Calculated properties

Calculations on a C atom (in C16H41HfN4, which has no bond to the surface; bonded to 3 H and C; one of 8 alike) of reacted Hf(NEt2)4 (turned into C16H41HfN4 (with H from the slab, with no bond to the surface)) on 1 ML H(fcc)/Ru(0001) (at a coverage of 0.63/nm²) with r2SCAN on r2SCAN+rVV10 geometries (remark: other products may be lower; the hole is probably overscreened in this small cell) yield a Bader charge of C with the core hole (hole charge included) of -1.09 e and an extra electrons in the adsorbate's Bader volumes with the core hole relative to the ground state (overestimate of charge transfer) of 0.24.
Calculations on a Ga atom (bonded to 5 O; 3.47 Å from the defect) at an O vacancy holding one H (charge +1; as H on metal; the missing O was bonded to 4 Zn; nearest metals Zn at 1.7 Å, Zn at 1.9 Å, Zn at 2.1 Å, Zn at 2.4 Å and Zn at 3.4 Å) in amorphous gallium zinc oxide with an atomic Ga:Zn ratio of 1:2 with HSE06 on r2SCAN geometries (remark: such values missed their lab check; a learned potential made the glass) yield a NQCC C_Q for Ga-71 of 21.5 MHz.
Calculations on TiAl in P4/mmm (L10 structure, in tension along [101], other stresses relaxed) with RPBE (remark: not checked against measurements) yield an ε_eng at peak tensile stress of 13.6 %.
With RPBE on r2SCAN geometries, we obtain for B_Ru in a-Ru70Ta30 (site-averaged) (remark: not checked against measurements; a learned potential made the glass) a formation energy of the substitutional atom, bulk B and Ru references of 0.00 eV.
Calculations on a surface Co atom (bonded to 9 Co, and to I of the adsorbate; 0.1 Å above the adsorbate-free surface's top heavy atom; one of 2 alike) beside intact adsorbed EtI on Co(0001) (clean surface) (at a coverage of 1.19/nm²) with PBEsol ΔSCF on r2SCAN+rVV10 geometries (remark: its lab check passed, but had no case like this; at best metastable, as a reacted form is lower; about the mean of a spin-split line) yield a cobalt 2p3/2 core-electron binding energy shift (ΔCEBE) from the same level in the substrate of -0.19 eV.
With ωB97M-V/C-PCM//B3LYP-D4, we obtain for aqueous Ge-O scission with F⁻ as the etching species (GeH2(SiH3)-OH cluster for SiGe) (3 extra explicit H2O, [etchant] = 1 M, associative pathway) (remark: this method missed its lab check; no saddle was found, so a constrained structure stands in for it) a Gibbs free energy of the first transition state (Ge-F bond formation) relative to the separated reactants at 25 °C of 60.7 kJ/mol and a G_rel of transition state 2 (H transfer and Ge–O bond rupture, 25 °C, zero at the isolated reactants) of 89.1 kJ/mol.
With RPBE, we obtain for diffusion of tin atoms along the Σ9 coincidence-site-lattice symmetric tilt boundary (221)[1-10] in fcc rhodium (remark: the same calculation in r2SCAN missed its lab check) an energy of substitutional Sn relative to the lowest-energy Sn configuration there of 0.00 eV, an energy of the Sn_Rh–V_Rh pair relative to the most stable Sn state there of 0.42 eV and an interstitial or interstitialcy Sn defect energy, with the most stable Sn state there as zero of 1.72 eV.
With G0W0@ωB97X-D3(BJ)//ωB97X-D3(BJ), we obtain for gaseous SnH2(PMe3) (name: dihydrido(trimethylphosphine)tin) an EB of occupied level 1 (numbered from the HOMO, degenerate levels grouped) of 7.4 eV.
Calculations on an O atom (bonded to 3 In and 1 Zn at 1.98 to 2.25 Å) in amorphous 10:1:1 indium-gallium-zinc oxide (quenched structure 5, no defects) with r²SCAN (remark: such values missed their lab check; a learned potential made the glass) yield a ¹⁷O quadrupolar coupling constant C_Q of -2.63 MHz and a ηQ of 0.41.
With RPBE on r2SCAN geometries, we obtain for vacancy-mediated manganese diffusion in orthorhombic Mo2C in Pbcn (replacing molybdenum, paired with a molybdenum vacancy, axes a < c < b, rich limits from the pure elements or spontaneous vacancy formation, competing compounds not considered) (remark: the same calculation in r2SCAN missed its lab check; a lower path may be missing; diffusion in real samples may be far faster) an Ea for diffusion, equilibrium cv, Mo-rich of 4.86 eV and an Ea for diffusion, equilibrium cv, C-rich of 4.59 eV.
With rev-vdW-DF2, we obtain for the reaction Ni(CH2CHCH2)(Cp)* → Ni(CH2CHCH)(Cp)* + H* on Al/Ni-terminated NiAl(110) precovered with 12.8 Al per nm² (surface cell area 0.94 nm²) (remark: the surface itself rearranges) a r(C···H) of the scissile bond in the transition structure of 1.54 Å, a modulus of the imaginary harmonic frequency of the transition structure on a rigid slab of 1155 cm^-1, a net adsorbate charge at the transition state from Bader analysis of -3.56 e and a zero-point energy contribution to the forward activation barrier of -0.16 eV.
With r²SCAN, we obtain for an Al_Sn center in rutile SnO2 (charge state q = 0, spin S = 1/2) (remark: sensitive to a small gap between the defect's levels) an Al–O stretching force constant for the 4 nearest O neighbors of 3.2 eV/Å² and a k_stretch(Al–O) for the 5th–6th nearest O of 3.4 eV/Å².
Calculations on polar orthorhombic (Pca21) HfO2 with La on 6.25% of the cation sites and compensating vacancies on 1.56% of the O sites (clamped to the polar phase's (001) plane at 0% biaxial strain, in its own lowest orientation, one quasi-random Hf30La2O63 cell) with GGA-PBEsol (remark: not checked against measurements) yield a shortest cell edge in the pseudocubic setting of 5.044 Å, a length of the middle pseudocubic axis of 5.088 Å and a longest pseudocubic lattice parameter of 5.259 Å.
Calculations on the (Ca_Ga–Cd_Ga) defect complex in hexagonal GaN (spin magnetic moments of 0 and 1 μB in charge states 0 and -1, respectively) with HISS + one-dimensional multiphonon theory with HSE06 coupling (remark: the spin is unsure; may be a broken-symmetry spin state; from an extrapolated curve; near or past the s-wave limit, so it only shows fast capture; such values missed their lab check badly, and real capture can be far faster) yield a direct multiphonon-emission cross section for valence-band hole capture at room temperature, q = -1 of 5.1e-13 cm².
Calculations on a Mn_Ga center in monoclinic InGaZnO4 in P2/m (Ga and Zn ordered in rows, charge -1, spin 5/2, about Cs symmetry, nucleus: O with 1 Ga at 1.84 Å, 2 Zn at 1.94 to 2.19 Å and 1 Mn at 2.07 Å, 2.07 Å from the atom with the most spin, mean of 2 alike) with DD-PBE0 on HSE06 geometries yield an isotropic hyperfine parameter a for ¹⁷O of -7.64 MHz, an electron–nuclear dipolar coupling constant T for ¹⁷O (A∥ = A_iso + 2T) of -0.81 MHz, an eQV_zz/h at the ¹⁷O nucleus of -3.51 MHz and a ∫(ρ↑ − ρ↓) dV over the atom's Voronoi cell of 0.066 electrons.
Calculations on the reaction O-Si(SiCl3)Cl2* + iPrOH → O-Si(SiCl3)Cl(OiPr)* + HCl (co-reactant's ligand exchange; following O-H* + Si2Cl6 → O-Si(SiCl3)Cl2* + HCl; the grafted Si is bonded to one O of the surface; SiCl3 = trichlorosilyl) on SiO2(101) (α-cristobalite, 4.9 single silanols/nm²) (1.63 nm² supercell) with r2SCAN+rVV10 yield a TS partial charge on the reacting Cl atom (Hirshfeld partitioning) of -0.19 e, a position of the slab's highest filled level on the vacuum scale following the reaction and release of any volatile product of -7.38 eV, a lowest unoccupied eigenvalue of the final-state slab (E_vac = 0, any gas-phase product removed) of -1.48 eV and a reaction-induced change in the cell's outward surface dipole, with any gaseous byproduct removed, relative to the surface before the step of 0.26 e Å.
With r2SCAN molecular dynamics, we obtain for the recoil ejection of Al from the surface of initially bare Al(111), then modified (added H: 29.0 per nm²) (kick along the outward normal to the Al atom, which has 6 Al-H and 1 Al-Al bonds to the surface and lies 1.93 Å below the highest atom, 0.83 nm² cell at 0 K, one trajectory after a recoil of 6.317 eV, the departing fragment being the kicked atoms with any ligands that hung on them, less any that have broken away) a restoring force acting on the outgoing fragment, t = 8.21 fs of 3.29 eV/Å, a restoring force acting on the outgoing fragment, t = 17.69 fs of 1.13 eV/Å, a restoring force acting on the outgoing fragment, t = 27.1 fs of 1.72 eV/Å, a restoring force acting on the outgoing fragment, t = 37.51 fs of 0.98 eV/Å, a restoring force acting on the outgoing fragment, t = 48.7 fs of 1.82 eV/Å and a restoring force acting on the outgoing fragment, t = 65.25 fs of 1.80 eV/Å.
Calculations on an O atom (bonded to 3 In at 2.02 to 2.15 Å) in amorphous 1:1:2 indium-gallium-zinc oxide (quenched structure 7, no defects) with HSE06 on r2SCAN geometries (remark: such values missed their lab check; a learned potential made the glass) yield a ¹⁷O quadrupolar coupling constant C_Q of 4.72 MHz.
With GGA-PBEsol, we obtain for w-ZnS:Cd with Cd at 41.7% of cation sites (cell relaxed to zero stress, single Zn28Cd20S48 SQS, lowest-energy polarization inversion path found with no imposed uniformity, 48 f.u.) (remark: not checked against measurements) a ferroelectric switching energy barrier of 70.5 meV per formula unit.
Calculations on Sn-substituted GaAs (F-43m, 3.12% Sn occupancy on the As site, 6.9×10²⁰ cm⁻³) (periodic charge-neutral doping, pristine r2SCAN lattice constants, SOC not included) with HSE06 on r2SCAN geometries (remark: this method missed its lab check) yield a Burstein–Moss shift ΔEBM (undoped host, rigid bands, same hole concentration) of 0.437 eV, an optical effective mass of the undoped host at the same hole concentration in the rigid-band approximation of 0.403 mₑ and a bare plasma frequency ωp of the pristine host under rigid-band p-type doping to the same carrier density of 1.53 eV.
Calculations on the reaction Sc(N(CH3)2)3* → Sc(CH3NCH2)(N(CH3)2)2* + H* on Al/Sc-terminated Al3Sc(111) precovered with 3.4 CH3CH(CH2)CH3 per nm² (surface cell area 2.03 nm²) with rev-vdW-DF2 (remark: this method missed its lab check on clean surfaces' barriers; it binds differently on the clean surface) yield a transition-state energy relative to that on the clean surface, both referenced to the gas phase of 2.71 eV.
With HSE06 ΔSCF on r2SCAN geometries, we obtain for Ge on Al's site next to Y on Al's site in wurtzite AlN in P63mc (charge +1, atom: Y with 5 N at 2.14 to 2.90 Å, part of the defect) (remark: such values missed their lab check, which had only other elements) an Y 3d core-level shift with respect to Y_Al in the 0 charge state of 0.58 eV.
Calculations on N on O's site next to interstitial H in HfO2 in Pca21 (charge +1, spin 1/2, on the O site with 3 Hf at a mean 2.10 Å, about C1 symmetry, nucleus: O with 4 Hf at 2.12 to 2.31 Å, 2.56 Å from the atom with the most spin) with r2SCAN on HSE06 geometries (remark: this charge is never the stable one; the electron may be partly the host's own) yield an eQV_zz/h at the ¹⁷O nucleus of -1.01 MHz and a ∫(ρ↑ − ρ↓) dV over the atom's Voronoi cell of 0.032 electrons.
Calculations on rock-salt MgO with 1 Ge for Mg and 1 Mg vacancy in 16 formula units (lowest arrangement found, stress-free, space group I4/mmm, pseudocubic axes a ≤ b ≤ c, single domain at 0 K and fixed strain) with r2SCAN+rVV10 with PBEsol's Born charges and ε∞ (remark: this method missed its lab check; r2SCAN+rVV10 misses the rise in permittivity seen in real (Be,Mg)O films) yield a mean static dielectric constant ε0 of 10.2, a static dielectric constant along a of 10.7, a static εr along b of 10.7 and an εc(0) of 9.11.